monoclinic BBiCo2O10P2 (P21/m, monoclinic), (010) facet, terminated by half a plane of O over half a plane of O, P, Co, O, O, BiBO2, O, O, Co, P and 2 O
functional: r2SCAN+U
filled surface-state level above E_v: 0.45 eV
unoccupied surface-state position below the conduction band edge: 0.27 eV
azimuthally averaged tensile surface stress: 1.2 N/m

orthorhombic CuMnO4V (Cmcm, orthorhombic), (100) facet, terminated by half a plane of O over CuMnVO2, 2 O and CuMnVO2, from the bulk band edges
functional: HSE
IP: 6.13 eV

monoclinic ordered Mg0.5Cd0.5Te0.75Se0.25 (C2, monoclinic), hydrogen interstitial defect, growth conditions most conducive to defect formation
functional: r2SCAN+rVV10 with HSE06 band edges
defect formation enthalpy with the Fermi energy at midgap: 1.84 eV

URh2Ge2 (I4/mmm), (103) surface, ending in Rh over Ge
functional: r²SCAN
displacement of surface rhodium atoms away from the middle of the slab: -0.68 Å